Calculated properties

crystal & space group & method & remark & result \\
\hline
Hg$_2$Ga$_2$Se$_3$Te & P3m1 & PBE+D3(BJ) & - & mass density 6.960 g/cm3; average distance from each atom to its closest neighbor 2.596 Å; a-axis lattice constant 4.013 Å; c 15.48 Å; mean Hg-site bond distance (CN = 4) 2.636 Å \\
inverse Heusler Mn$_2$RuSi & - & GGA-PBE & doubtful & net magnetization 0.50 μB/atom \\